Simulation summary

- Nb2O3 (niobium sesquioxide) in R-3: hybrid DFT (HSE06) volume 13 Å³ per atom